Simulation summary

optB88-vdW run on ZrTaSn (P4/nmm) finished: mean atomic volume = 21.3 Å³/atom
revTPSS run on NbCuZn (P-6m2) finished: mean atomic volume = 14.1 Å³/atom
PET-OMAD-S (machine-learned potential) run on IrRuLaP2 (No. 119) finished: lowest ω_opt(Γ) (< 0 if imaginary) = 77.26 1/cm
r2SCAN run on Hf2ZrTi3N6 (C2/m) finished: lowest ω_opt(Γ) (< 0 if imaginary) = 78.32 1/cm
PET-OMAD-S (machine-learned potential) run on ordered Mg0.5Hg0.25Zn0.25Te (No. 25), in the unit cell of Cd2HgZnTe4 (remark: without LO-TO splitting) finished: highest Γ-point phonon frequency = 254 1/cm
vdW-DF-cx run on Cs3AgO2 (Ibam) finished: calculated VBM–CBM gap = 1.65 eV
PBEsol run on Zn2MgC3N6 (No. 12) finished: E_f = -0.24 eV atom⁻¹
r2SCAN run on Bi2PdBaO6 (No. 146) finished: mean atomic volume = 16.5 Å³/atom
PET-MAD-S 1.6+D3(BJ) (machine-learned potential) run on ordered Cd0.25Zn0.75Se0.5Te0.5 (No. 8), +2.4% isotropic strain within the (001) plane finished: mean atomic volume = 27.2 Å³/atom
PET-OMat-S (machine-learned potential) run on Heusler Co2MnSi, +1% isotropic strain within the (001) plane finished: lowest ω_opt(Γ) (< 0 if imaginary) = 233.8 1/cm
HSEsol run on SnInAu (No. 129) finished: density of states within about 0.2 eV of the Fermi energy = 0.329 states/eV per atom
PBEsol run on SrBaAsI (No. 160), -0.8% isotropic strain within the (11-20) plane finished: E_strained − E_unstrained = 0.949 meV per atom, average in-plane stress (σ_xx + σ_yy)/2 (tensile > 0) = -0.445 GPa
PBEsol run on PtW4 (No. 166) finished: bulk resistivity at room temperature = 44.6 micro-ohm cm
LAK run on InCuSe2 (No. 115) (remark: doubtful: it includes the strain energy of another functional's geometry) finished: E_f = -0.61 eV atom⁻¹; vs expt.: InCuSe2 (I-42d): formation enthalpy -200 kJ/mol
LDA run on Sr2Fe2OSe2F2 (I4/mmm), at 4 GPa finished: calculated VBM–CBM gap = 0.00 eV
HSE06 run on RhTa5 (No. 123), +1% isotropic strain within the (001) plane finished: lowest ω_opt(Γ) (< 0 if imaginary) = 71.27 1/cm